| Compound | Symmetry | Method | Result |
|---|---|---|---|
| Zr6SiAs2 | P-62m | r²SCAN | real part of the relative permittivity at 633 nm -6.4; ε″(633 nm) 31 |
| orthorhombic zinc dicyanamide | #62 | r²SCAN+rVV10 | valence band DOS mass 15 m₀; VB effective density of states at room temperature 1.4e+21 per cm³; VB1–VB2 splitting 0.00 eV |
| orthorhombic Mg14ZnMnO16 | #47 | r²SCAN+U | formation energy -2.88 eV/atom |
| monoclinic LaAgZn11 | #12 | r²SCAN | stiffness matrix element C46 1.1 GPa |
| trigonal PdTeS | #156 | r²SCAN+rVV10 | volume per atom 20.4 Å³/atom |
| Li8Hg3 | R-3m | r²SCAN | worst-axis ρ0λ 16.1 ×10⁻¹⁶ Ω m² |
| K3Mo4O13F·3H2O | P-1 | r²SCAN | 1s orbital population per H atom (occupied states) 0.3; hydrogen 1s band centre (filled states only, valence band top at zero) -6.01 eV; 2p orbital population per F atom (occupied states) 5.6; fluorine 2p band centre (filled states only, valence band top at zero) -2.96 eV |
| tetragonal K2MgSnO4 | #82 | r²SCAN | electron DOS effective mass 0.44 m₀; effective density of states for electrons at room temperature 7.4e+18 per cm³; energy difference between the first and second conduction bands 3.94 eV; mh* 10 m₀; valence band DOS mass 22 m₀; VB effective density of states at room temperature 2.7e+21 per cm³ |
| tetragonal Ba2InGe2 | #127 | r²SCAN | plasma frequency 2.62 eV; rms band velocity at the Fermi level 3.86 ×10⁵ m/s; ρλ 30.6 ×10⁻¹⁶ Ω m²; lowest free-carrier plasma energy 2.16 eV; highest plasma frequency ωp in any direction 2.83 eV; electrical resistivity times electron mean free path (ρ·λ) for transport along the best axis 27.9 ×10⁻¹⁶ Ω m² |
| CaRh3P2 | C2/m | r²SCAN | unscreened free-electron (Drude) plasma energy 2.51 eV; lowest unscreened intraband plasma energy over electric-field directions 1.26 eV; lowest plasmon frequency 19.02 eV; fraction of incident sunlight absorbed by an opaque specimen 45 %; luminous transmittance of a 10 nm thick film 24 %; hyperbolic spectral bandwidth Δ(ħω) 0.00 eV |
| Fr2U3S6 | C2/m | r²SCAN+rVV10 | formation energy -1.77 eV/atom |
| LiInZrBr6 | P-31c | r²SCAN+rVV10 | highest nuclear quadrupole resonance frequency of bromine 52.8 MHz |